Computed values

- Sr2Pb4TeSe5 [C2/m]: HSE06 hybrid DFT energy of mixing from SrPb2Te3 and SrPb2Se3 in the P-3m1 structure -2.065 meV/atom